## a free-standing (001) film of 8 cation layers cut from anatase (I41/amd) TiO2, bare
r2SCAN on r2SCAN+rVV10 geometries results
remark: not checked against measurements; these methods wrongly put other TiO2 phases below rutile
energy above the bulk P42/mnm rutile phase: 219.2 meV per cation
ΔE_bulk of the parent crystal vs. rutile (P42/mnm): -42.5 meV per cation